wet-etch step in which aqueous OH⁻ cleaves the SiC or SiCO model cluster Si(OH)3-CH2Si(OH)3 at the Si-C bond, 3 further explicit waters, etchant at 1 mol/L, associative path / LC-ωPBE-D3(BJ)/SMD//B3LYP-D4 (remark: this method missed its lab check; the change with temperature is unreliable) / lg(k/s⁻¹) per bond from Eyring theory at 80 °C and c(etchant) = 1 mol/L: -4.8
oxidation of the Si-Si bond in the silicon cluster model Si(SiH3)2(OH)-SiH3 by H2O2 in aqueous solution, 1 further explicit water, etchant at 1 mol/L, multistep oxidation / ωB97M-V/C-PCM//B3LYP-D4 (remark: this method missed its lab check; the change with temperature is unreliable) / lg(k/s⁻¹) per bond from Eyring theory at 80 °C and c(etchant) = 1 mol/L: -7.4
cleavage of the Ga–As bond by H3PO4 in water for the Ga(OH)2(H2O)-AsH2 cluster model of GaAs, 3 further explicit waters, etchant at 1 mol/L, a path on which the metal first binds the new group / PBE0-D3(BJ)/SMD//B3LYP-D4 (remark: this method missed its lab check; the change with temperature is unreliable; the metal has fewer neighbors than in many solids, so may react far more easily than its film; the metal may hold too few waters; ωB97M-V's barriers on metals are below measured ones) / lg(k/s⁻¹) per bond from Eyring theory at 80 °C and c(etchant) = 1 mol/L: 3.7 / lg(k/s⁻¹) per bond from Eyring theory at 160 °C and c(etchant) = 1 mol/L: 5.4
water-induced In–P bond scission in aqueous In(OH)2(H2O)-PH2 (a molecular model of InP), 1 further explicit water, in pure water, hydrolysis / ωB97M-V/C-PCM//B3LYP-D4 (remark: this method missed its lab check; the change with temperature is unreliable; the metal has fewer neighbors than in many solids, so may react far more easily than its film; the metal may hold too few waters; ωB97M-V's barriers on metals are below measured ones) / common logarithm of the transition-state theory (TST) rate per bond per second in pure water at 80 °C: -2.2 / common logarithm of the transition-state theory (TST) rate per bond per second in pure water at 160 °C: -0.9